Q: What does r2SCAN give for an In atom (bonded to 5 O at 2.00 to 2.32 Å) in non-crystalline In–Ga–Zn oxide with [In]:[Ga]:[Zn] = 2:1:1 (defect-free, quenched sample 5) (remark: such values missed their lab check, which had only other elements; a learned potential made the glass)?
A: The quadrupole coupling C_Q of ¹¹⁵In is -285 MHz and the field-gradient asymmetry η is 0.70.

Task: estimate the r2SCAN result for a Zn atom (neighbours O at 1.97, 1.98, 2.01 and 2.01 Å; nearest metal Zn at 2.87 Å; 5.08 Å from the defect) at an O vacancy (charge +1; the missing O was bonded to 2 Ga and 1 Zn; nearest metals Ga at 1.9 Å, Zn at 2.6 Å, Ga at 2.9 Å, Zn at 3.1 Å and Zn at 3.2 Å) in non-crystalline In–Ga–Zn oxide with [In]:[Ga]:[Zn] = 1:1:2 (remark: not checked against measurements; a learned potential made the glass; the isotropic part lacks core polarization; this form is never the stable one in HSE06).
Answer: isotropic ⁶⁷Zn hyperfine coupling 20.4 MHz, principal ⁶⁷Zn hyperfine value (smallest in size) 19.4 MHz, principal ⁶⁷Zn hyperfine value (middle in size) 19.7 MHz and principal ⁶⁷Zn hyperfine value (largest in size) 22.1 MHz

Q: What does r²SCAN+rVV10 give for AlHMe2 adsorbed on fluorinated α-Al2O3(0001), with 15.3 bridging F per nm² (coverage 0.73 per nm², intact)?
A: The deformation energy of the surface is 0.03 eV, the deformation energy of the adsorbate is 0.02 eV, the interaction energy of the deformed adsorbate and surface is -0.44 eV and the nonlocal dispersion term of the adsorption energy is -0.24 eV.

Q: What does harmonic transition-state theory on rev-vdW-DF2 give for the reaction Ta((CH3)3CN)(N(CH3)2)3(NH)* → Ta((CH3)3CN)(HN(CH3)2)(N(CH3)2)2N* on N-terminated ε-TaN(10-11) (remark: this method missed its lab check on barriers)?
A: The log10 of the forward rate constant in s⁻¹ (200 °C) is 0.4, the log10 of the forward rate constant in s⁻¹ (300 °C) is 2.5, the log10 of the forward rate constant in s⁻¹ (400 °C) is 4.0 and the log10 of the backward rate constant in s⁻¹ (300 °C) is 3.8.

Task: estimate the r²SCAN on PBEsol geometries result for substitutional Cr (Rh site) at the 1/2⟨110⟩ dislocation of edge character in Rh (Fm-3m) (Burgers vector 1/2⟨110⟩, line along ⟨112⟩, glide plane (111), one defect per 9.3 Å of line) (remark: this method missed its lab check in other metals).
Answer: binding energy to the dislocation (positive if they attract) 0.11 eV

Q: What does RPBE give for an ordered alloy formed by replacing 1 out of every 6 Al atoms with B in AlN (P63mc) (wurtzite structure, neutral Al5BN6 cell of symmetry P31m, in shear on (10-10) along [-12-10], other stresses relaxed) (remark: not checked against measurements; earlier instabilities weren't tested)?
A: The change in the ideal shear strength from the pure host's is 4.9 %.

Task: estimate the LDA on PBEsol geometries result for randomly placed V vacancies in V3Si (Pm-3n) (6.2 per 100 lattice sites, or 8% of the V sites).
Answer: density of states at the Fermi level 1.1 states/(eV atom)

Q: What does scalar-relativistic Hartree-Fock give for the Ba–Os pair (neutral atoms, isolated) (lowest electronic state found, head-on collision, by centre-of-mass energy) (remark: not checked against measurements)?
A: The distance of closest approach (at 300 eV) is 1.026 Å, the distance of closest approach (at 1000 eV) is 0.769 Å and the distance of closest approach (at 3000 eV) is 0.566 Å.